DFT results

titania (space group P4_2/nmc), on the lattice of HfO2 by HSE06 => calculated bandgap 3.22 eV; vs experiment: unstrained TiO2 (anatase, I41/amd): band gap = 3.2 eV (bulk)
V12AlSn3 (space group Pmmm), at 20 GPa by WC => calculated bandgap 0.00 eV
TiSi2C3 (space group I-4m2) by HSEsol => calculated bandgap 1.58 eV
CrTaC2 (space group R-3m), no spin by LDA => calculated bandgap 0.00 eV